Within r²SCAN+rVV10, non-polar orthorhombic (Pbcn) HfO2 with Sc on 6.25% of the cation sites and V on 6.25% of the cation sites (stress-free, one quasi-random Hf28Sc2V2O64 cell) is found to have an effective coordination number of O of 2.8 and a mean bond length around O of 2.049 Å.